Computed values

r2SCAN ΔSCF on r2SCAN+rVV10 geometries gives a surface Al atom (bonded to 5 O; 1.6 Å below the adsorbate-free surface's top heavy atom) beside reacted MoF6 (split into F4Mo (on Al and O) and 2 × F (on Al)) on clean α-Al2O3(0001) (adsorbed at an areal density of 0.73/nm²) (remark: its lab check passed, but had no case like this; its calibration, in a metal, may not carry over; other products may be lower) an EB(Al 2p3/2) (adsorbate-free surface E_vac = 0, calibrated to one experimental line) of 79.47 eV.